DFT results

compound; symmetry; theory; remark; S (undoped, τ ∝ 1/DOS, 300 K) [uV/K]; S (undoped, τ ∝ 1/DOS, 600 K) [uV/K]; S (undoped, τ ∝ 1/DOS, 900 K) [uV/K]
Y2GeTaN5; Cmc2_1; r²SCAN+SOC; The undoped crystal's own electrons and holes change the coefficient by 10 μV/K or more up to 10¹⁸ per cm³ at 600 K and up to 10¹⁹ at 900 K, and the second set's often at heavier doping and lower temperature too. Those values, of which some even have their sign reversed, hang on the gap, and on giving electrons and holes the same relaxation time. r2SCAN usually makes a gap too narrow. HSE06 gives these bands a gap of 1.14 eV; -716; -434; -337